{"formula": "MoN", "sg": "Pnma", "case": "interstitial Ar, most stable site, Ar takes a site of N and pushes that atom out, Ar next to 6 Mo and 9 N, host N displaced off the lattice sites", "xc": "r2SCAN meta-GGA", "Bader charge of Ar [e]": -0.28, "Bader volume of Ar [Å³]": 12.8}